Simulation summary

Crystal	Space group	System	Method	Remark	Result
CsKCd2P2	P-3m1	(11-20) surface, 8.8 Å film	r2SCAN	-	CBM depth below vacuum 2.32 eV
LuHCl	-	O_H in a sheet, 1 out of 8	HSE12	doubtful	workfunction 3.79 eV
hexagonal Ti4AuC2As	No. 187	As_Au^×, 32-atom supercell, elemental reference states	LDA	doubtful: it includes the strain energy of another functional's geometry	formation energy -0.79 eV
ordered InP0.4Sb0.6	-	slab model of the (010) surface, about 9 Å thick, orientation given in the ordered crystal's axes, with gallium in place of the outermost indium	PBEsol	-	average nearest-neighbor distance 2.705 angstrom; geometric thickness (center to center of the outermost atoms) 6.003 angstrom; nearest-neighbour distance from a substitution site to the rest of the slab 2.466 angstrom
FePO4	P-1	neutral Fe vacancy, 36-atom cell, from the pure elements	r²SCAN+rVV10	doubtful: it includes the strain energy of another functional's geometry	formation energy 9.23 eV
monoclinic In3Ga5P4As4	No. 8	-	GFN1-xTB (tight binding)	-	volume 23.9 Å^3/atom
orthorhombic IrAg2Zn8 intermetallic	No. 71	(010) slab, film thickness 10.1 Å	HISS	doubtful: it includes the strain energy of another functional's geometry	surface formation energy 1.13 J/m^2
Ba3LaSn2O9	P-3m1	Al substituting for Sn, 1 in 4	r2SCAN	-	density of electronic states g(E) within roughly 0.4 eV on either side of the Fermi level 0.710 states/eV per atom